compound  symmetry  case  functional  remark  average outward displacement of the defect's nearest neighbors [Å]  maximum atomic displacement in the host lattice [Å]
loellingite iron diarsenide  -  neutral iron vacancy (V_Fe), simulation box of 24 atoms  GGA-PBE  -  -0.039  0.105
ordered W0.5Mo0.5Si2  P2, #3  neutral tungsten vacancy (V_W) (site 2 of 3), simulation box of 36 atoms  GGA-PBE  -  -0.079  0.127
ordered GaP0.5As0.5  R3m, #160  neutral gallium vacancy (V_Ga) (next to 4 P), simulation box of 32 atoms  GGA-PBEsol  -  -0.125  0.225
TaNbO5  Pm, #6  neutral oxygen vacancy (V_O) (next to 2 Nb and 1 Ta), simulation box of 28 atoms  LDA  -  0.014  0.242
GeSSe  P3m1, #156  neutral sulfur vacancy (V_S) (site 2 of 2), simulation box of 24 atoms  PBE+D3(BJ)  -  0.088  0.303
ScGa3C3  P6_3/mmc, #194  neutral gallium vacancy (V_Ga) (4-fold site), simulation box of 56 atoms  GGA-PBE  -  0.083  0.296
ordered AlAs0.5Sb0.5  P-4m2, #115  neutral aluminum vacancy (V_Al) (next to 4 As), simulation box of 32 atoms  GGA-PBE  -  -0.054  0.086
Ag2NiSn  P4/nmm  neutral Ag-on-Sn antisite, 32-atom cell  GGA-PBEsol  -  -0.011  0.050
GaAl2PAs2  Imm2, #44  neutral gallium vacancy (V_Ga), simulation box of 30 atoms  GGA-PBE  -  -0.071  0.146
Sc3GaAlN5  Cm, #8  neutral scandium vacancy (V_Sc) (site 2 of 3), simulation box of 30 atoms  r²SCAN  -  0.124  0.165
V2HfSi  Fm-3m, #225  neutral silicon vacancy (Vac_Si), simulation box of 32 atoms  GGA-PBEsol  doubtful  -0.191  0.191
B1 cesium iodide  -  neutral cesium vacancy (V_Cs), simulation box of 32 atoms  GGA-PBEsol  -  0.141  0.141